Calculated properties

Cu (Fm-3m), P on Cu's site at the top of the slip by 1/2[1-10] on (110) | r2SCAN meta-GGA (remark: not checked against measurements) | ΔE$_{seg}$ (site adjacent to the fault plane, nearest position, negative = segregation favored) -0.647 eV
B in place of one Co atom 0.9 Å below the Co/Si-terminated CoSi(100) surface, B relaxes off the site | BEEF-vdW on rescaled rev-vdW-DF2 geometries (remark: the same calculation in rev-vdW-DF2 missed its lab check on pure metals) | segregation energy E$_{seg}$ with respect to the same type of site at a depth of 4.3 Å (negative if this site is favoured) -0.98 eV
aluminum nitride (AlN) (P6$_3$mc), Ca_Al at the inversion domain boundary with the IDB* structure on the (10$\bar{1}$0) plane, q = -1 | r2SCAN meta-GGA (remark: not checked against measurements) | ΔE$_{seg}$ (site adjacent to the fault plane, nearest position, negative = segregation favored) -0.128 eV
gallium(III) nitride (GaN) (P6$_3$mc), substitutional Si solute on the Ga site at the (0001) deformation fault (I2), q = +1 | PBEsol on r²SCAN geometries (remark: not checked against measurements) | dopant segregation energy at the site closest to the fault plane, taken from the side of the polar fault with the lower dopant energy, negative values meaning segregation is favored 0.090 eV | dopant segregation energy at the most favorable site near the fault, taken from the side of the polar fault with the lower dopant energy, negative values meaning segregation is favored 0.006 eV
silicon carbide (SiC) (F$\bar{4}$3m), P_C at the (110) APB, laterally displaced from the ideal structure, net charge +1 e (e > 0) | r2SCAN meta-GGA (remark: not checked against measurements; the reference site may not be converged) | ΔE$_{seg}$ (site adjacent to the fault plane, nearest position, negative = segregation favored) -1.443 eV
Ru (P63/mmc), Cd on Ru's site at the I2 stacking fault on (0001) | r2SCAN meta-GGA (remark: not checked against measurements; the reference site may not be converged) | ΔE$_{seg}$ (site adjacent to the fault plane, nearest position, negative = segregation favored) -0.794 eV
indium(III) arsenide (InAs) (F$\bar{4}$3m), substitutional Zr on the In site at the (111) intrinsic stacking fault, q = +1 | r²SCAN (VASP) (remark: not checked against measurements; uncertain by about 0.005 eV from the potential step across the fault) | dopant segregation energy at the site closest to the fault plane, taken from the side of the polar fault with the lower dopant energy, negative values meaning segregation is favored -0.091 eV
Ir (Fm-3m), W on Ir's site at the intrinsic stacking fault on (111) | PBEsol on r²SCAN geometries (remark: not checked against measurements) | ΔE$_{seg}$ (site adjacent to the fault plane, nearest position, negative = segregation favored) -0.264 eV